First-principles data

- C_i at the asymmetric Σ27 GB of fcc Ir, (1 4̄ 1)/(1̄1 4̄ 5), θ = 35.4°, MLFF-screened site, rank 105 out of 148 counting from the most stable, areal solute concentration 1.06 atoms/nm²: RPBE (remark: not checked against measurements) segregation energy relative to the most stable bulk Ir site (negative = bound) -0.50 eV